Crystal	System	Functional	Remark	Smallest bonded Si–N distance [Å]	Maximum bond distance r_max(Si–N) [Å]	Si(surface)-O(adsorbate) bond distance [Å]
non-crystalline Si3N4 functionalized with NH2 at 4.3 groups/nm² and NH at 4.3 groups/nm²	surface Si atom (bonded to 4 N, and to O of the adsorbate; 1.7 Å below the adsorbate-free surface's top heavy atom) beside intact adsorbed MeCHO, θ = 0.86 nm⁻²	r2SCAN+rVV10	one small patch, and a learned potential made the glass; the surface is metastable, as it has a lower form; at best metastable, as a reacted form is lower	1.75	1.92	1.76